Calculated properties

DFT (r2SCAN) predicts that ZnBe2Se3 (Cc) has a density of 4.69 g/cm³, an energy above competing phases of 13 meV/atom and a cohesive energy of 3.67 eV/atom.